Computed values

RbNaSe (P4/nmm), (100) surface, 12.0 Å film; GGA-PBEsol; CBM depth below vacuum: 2.1 eV
tetragonal ZrScSi (P4/nmm), neutral zirconium vacancy, 24-atom supercell, referenced to the pure elements; vdW-DF3-opt1; defect formation energy: 1.7 eV
SrPdIn4 (P21/m), La substituting for Sr, 1 in 4; WC; electronic DOS in a window of about ±0.4 eV centered on the Fermi energy: 0.388 states/eV per atom
cubic BiAlBa₂O₆ (Fm3̄m); SevenNet-l3i5 (machine-learned potential); ΔE_f: -2.2 eV per atom
orthorhombic Zn₃HgBeTe₅ (Imm2), (100)-oriented surface, 8.5 Å thick film; N12; CBM depth below vacuum: 3.5 eV
MnInI₃, thin (110)-oriented layer, ~8 Å thick, indexed on the ordered crystal's axes, outermost I replaced by Cl; HSE; ionization potential: 6.3 eV
NiSi₂, thin (311)-oriented layer, about 15 Å thick, with tin in place of the outermost silicon; GGA-PBEsol; electronic DOS in a window of about ±0.2 eV centered on the Fermi energy: 0.197 states/eV per atom
cubic Sn₂Pd₃S₂ (I2₁3), substitutional antimony on the tin site, site fraction 1/8; HSE; electronic DOS in a window of about ±0.4 eV centered on the Fermi energy: 0.273 states/eV per atom
cubic Al₂CuO₄ (Fd3̄m); r2SCAN+D3(BJ)-ATM; electronic DOS in a window of about ±0.4 eV centered on the Fermi energy: 0.424 states/eV per atom; spin polarization around the Fermi energy: -97.09 %; largest single-site spin moment (m_max): 0.673 Bohr magnetons
monoclinic TiZrTe₃ (P2₁/m); PET-MAD-S 1.6 (machine-learned potential) (remark: without LO-TO splitting); highest Γ-point phonon frequency: 257 1/cm
tetragonal FeNaCs₂Br₆ (I4/mmm), substitutional rubidium on the cesium site, site fraction 1/6; HSE (remark: not the ground state); computed largest energy gap near the Fermi level: 2.171 eV; computed electronic gap between occupied and empty levels: 2.171 eV; total spin moment m_s of the cell: 15 Bohr magnetons; largest single-site spin moment (m_max): 4.036 Bohr magnetons
orthorhombic Au₂RbPSe₄ (I222), (001)-oriented surface, 13.1 Å thick film; HISS; ionization potential: 6.1 eV
NbRu5Si4 (P4/mmm), (110) surface, 4.1 Å film; optB88-vdW (remark: doubtful: it includes the strain energy of another functional's geometry); surface energy: 2.0 J/m^2
orthorhombic MgBa₂AsSb (Cmc2₁); r2SCAN+rVV10+SOC (remark: doubtful: it includes the strain energy of another functional's geometry); ΔE_f: -1.2 eV per atom
tetragonal PdLaSb₂ (P4/nmm), (100)-oriented surface, 9.0 Å thick film; r²SCAN; E_vac − E_F: 3.8 eV
orthorhombic Bi₈Mg₄Eu₃Sr (Amm2); MACE-MPA-0 (machine-learned potential); cell volume per atom: 32 Å³/atom
tetragonal HfGeO₄ (P4/nbm); r²SCAN; ΔE_f: -2.9 eV per atom
orthorhombic InS (Pnnm), substitutional tellurium on the indium site, 12.5% Te-doped; r²SCAN; lattice parameter a: 4.144 Å; length of lattice vector b: 11.32 Å; c: 3.968 Å; average distance from the impurity site to the 4 nearest atoms: 2.873 Å; relative variation of the volume per atom: -6.431 %
rhombohedral GaCu₂RuSc₄ (R3̄m), substitutional germanium on the gallium site, site fraction 1/4; GGA-PBEsol; electronic DOS in a window of about ±0.4 eV centered on the Fermi energy: 0.611 states/eV per atom
HfTi2Zn3 (P4/mmm); PET-OMat-S (machine-learned potential); G_VRH: 48.67 GPa; E_Hill: 127.6 GPa; elastic stiffness c11: 139.5 GPa; elastic stiffness c12: 99.27 GPa; elastic stiffness c13: 99.22 GPa; elastic stiffness c33: 137.8 GPa
orthorhombic ordered InP₀.₄As₀.₂Sb₀.₄ (Imm2), (100)-oriented surface, 4.4 Å thick film; HSE; ionization potential: 5.5 eV
monoclinic Cr₂NbSe₆ (C2/m), ultrathin sheet, 1 ML; vdW-DF2; electronic DOS in a window of about ±0.2 eV centered on the Fermi energy: 0.459 states/eV per atom; spin polarization around the Fermi energy: 67.75 %; largest single-site spin moment (m_max): 2.638 Bohr magnetons
Y2NiIn (P4/mmm), (110) surface, 9.6 Å film; HSE (remark: doubtful: it includes the strain energy of another functional's geometry); surface energy: 1.0 J/m^2
Ra2LuMoO6 (I4/mmm); HSE; electronic DOS in a window of about ±0.4 eV centered on the Fermi energy: 0.365 states/eV per atom
monoclinic CuRbCl₃ (C2/c); B1WC; computed largest energy gap near the Fermi level: 3.061 eV; computed electronic gap between occupied and empty levels: 2.117 eV; largest single-site spin moment (m_max): 0.575 Bohr magnetons
hexagonal Sc₂NS (P6₃/mmc); TM; electronic DOS in a window of about ±0.4 eV centered on the Fermi energy: 0.357 states/eV per atom
A-type Y2O3 (P-3m1); HSE; computed largest energy gap near the Fermi level: 5.759 eV; computed electronic gap between occupied and empty levels: 5.759 eV [expt.: Y2O3 (Ia-3): band gap = 5.5 eV]
tetragonal ZnAg₃Sc₂Mg₂ (P4̄m2), neutral silver on the magnesium site, supercell of 32 atoms; r²SCAN; avg. 1NN radial relaxation around the defect (+ outward, − inward): 0.012 Å; largest host-atom relaxation distance: 0.063 Å
monoclinic Pb₂Cs₂STe₂ (C2/m), (010)-oriented surface, 10.5 Å thick film; r²SCAN; ionization potential: 3.7 eV
Ti3TaW4 (Cmm2), (100) surface, 4.7 Å film; r²SCAN; surface energy: 2.9 J/m^2
TiMnIrZn (F-43m); GGA-PBEsol; elastic stiffness c12: 174.6 GPa; elastic stiffness c44: 123.2 GPa; largest single-site spin moment (m_max): 2.295 Bohr magnetons; Poisson's ratio ν_H in the Hill approximation: 0.334; longitudinal sound velocity v_l (polycrystalline): 5.136 km s⁻¹; transverse elastic wave velocity in the polycrystal: 2.562 km s⁻¹
CdZn2STe2 (Imm2); GGA-PBEsol; softest optical mode frequency at q = 0 (negative if unstable): 42.48 1/cm